DFT results

| Crystal | Space group | Method | Result |
|---|---|---|---|
| Cs₂TiP₂ | Ibam, orthorhombic | r2SCAN+rVV10 | conduction-band effective mass 1.10 m0 |
| Rb₂NbF₆ | P3̄m1, trigonal | r2SCAN | site-averaged Nb spin moment (incl. induced contributions) 1 μ_B |
| AgScNpSe₄ | Imma, orthorhombic | r2SCAN+rVV10 | energy above the hull (EAH) 32 meV/atom; cohesive energy (E_coh) 4.71 eV per atom; theoretical density 6.32 g/cc; SOC-corrected formation energy -1.400 eV per atom |
| ScZr2Ag | Pmma | r2SCAN | interband imaginary permittivity ε″ at 3 eV 12; interband imaginary permittivity ε″ at 5 eV 7.0 |